First-principles data

r2SCAN + harmonic transition-state theory gives a regular O atom near the interface of SiO2 on the polar faces of 4H-SiC (2.5 Å into the amorphous SiO2 from interface 2, the C face, (000-1), of 4H-SiC against SiO2, total charge +1, reaction: H in a bond of the channel → H on the interface's O) (remark: one path at one site in one model; the bonds that change differ from those named; may include a change elsewhere in the stack; only H's modes are counted; no tunnelling; not checked against measurements) a forward H/D kinetic isotope effect at 125 °C of 3.1, a forward H/D kinetic isotope effect at 400 °C of 2.1, a hydrogen/deuterium rate ratio of the back reaction at 125 °C of 3.2 and a hydrogen/deuterium rate ratio of the back reaction at 400 °C of 2.1. r2SCAN + harmonic transition-state theory predicts that an O vacancy near the interface of SiO2 on Si-strained Si0.5Ge0.5(001) (5.7 Å into the amorphous SiO2 from interface 1, total charge +1, reaction: Si-H-Si → Si-Si + H on a nearby anion) (remark: one path at one site in one model; only H's modes are counted; no tunnelling; not checked against measurements) has a forward H/D kinetic isotope effect at 125 °C of 1.7 and a forward H/D kinetic isotope effect at 400 °C of 1.5. r2SCAN + harmonic transition-state theory gives the •Si≡O3 defect near the SiO2/Si(001) interface (3.1 Å into the amorphous SiO2 from interface 1, total charge 0, reaction: Si-H → bare Si + H on a nearby anion) (remark: one path at one site in one model; only H's modes are counted; no tunnelling; the same calculation in HSE06 missed its lab check) a forward H/D kinetic isotope effect at 125 °C of 2.2, a forward H/D kinetic isotope effect at 400 °C of 1.7, a hydrogen/deuterium rate ratio of the back reaction at 125 °C of 4.1 and a hydrogen/deuterium rate ratio of the back reaction at 400 °C of 2.4. r2SCAN + harmonic transition-state theory predicts that regular aluminum-oxygen bond near the interface of amorphous Al2O3 on amorphous SiO2 (0.1 Å into the amorphous Al2O3 from interface 2, total charge 0, reaction: Al-O + H2 → Al-H + H-O) (remark: one path at one site in one model; the bonds that change differ from those named; more than one step, with one saddle converged; only H's modes are counted, with one too many at the saddle; no tunnelling; not checked against measurements) has a forward H/D kinetic isotope effect at 125 °C of 0.7, a forward H/D kinetic isotope effect at 400 °C of 1.0, a hydrogen/deuterium rate ratio of the back reaction at 125 °C of 1.2 and a hydrogen/deuterium rate ratio of the back reaction at 400 °C of 1.1. r2SCAN + harmonic transition-state theory gives a Si dangling bond (backed by three Si, a centre of the Pb family) near the interface of SiO2 on fully strained Si0.75Ge0.25(110) (a_∥ = a_Si) (0.9 Å into the Si0.75Ge0.25 from interface 1, total charge 0, reaction: Si-H + H′2 → Si-H′ + HH′) (remark: one path at one site in one model; only H's modes are counted; no tunnelling; the same calculation in HSE06 missed its lab check) a forward H/D kinetic isotope effect at 125 °C of 2.3, a forward H/D kinetic isotope effect at 400 °C of 2.1, a hydrogen/deuterium rate ratio of the back reaction at 125 °C of 2.4 and a hydrogen/deuterium rate ratio of the back reaction at 400 °C of 2.2. r2SCAN + harmonic transition-state theory gives a single O vacancy in the near-interface region of an amorphous SiO2/(-201)-oriented β-Ga2O3 structure (0.4 Å into the amorphous SiO2 from interface 1, total charge +2, reaction: H in the O vacancy + H on a nearby anion → the vacancy + H2) (remark: one path at one site in one model; an end point may not be fully relaxed; more than one step, with one saddle converged; the reactants have a lower arrangement; only H's modes are counted; no tunnelling; not checked against measurements) a forward H/D kinetic isotope effect at 125 °C of 3.3 and a forward H/D kinetic isotope effect at 400 °C of 2.2. r2SCAN + harmonic transition-state theory gives near-interface O vacancy in Al2SiO5/GaN(0001) (2.4 Å into the amorphous Al2SiO5 from interface 1, the Ga face, (0001), of GaN against Al2SiO5, total charge +1, reaction: among the atoms of Si-H-Si, a step that breaks O-Al, O-Si, O-Al and Si-H and forms O-H, Al-O and Si-Si) (remark: one path at one site in one model; a more direct path may be much lower; only H's modes are counted; no tunnelling; not checked against measurements) a forward H/D kinetic isotope effect at 125 °C of 2.2 and a forward H/D kinetic isotope effect at 400 °C of 1.7. r2SCAN + harmonic transition-state theory predicts that an O vacancy near the interface of amorphous HfO2 on amorphous SiO2 (5.6 Å into the amorphous HfO2 from interface 2, total charge +1, reaction: H in the O vacancy → the vacancy + H on a nearby anion) (remark: one path at one site in one model; only H's modes are counted; no tunnelling; not checked against measurements) has a forward H/D kinetic isotope effect at 125 °C of 1.3 and a forward H/D kinetic isotope effect at 400 °C of 1.3.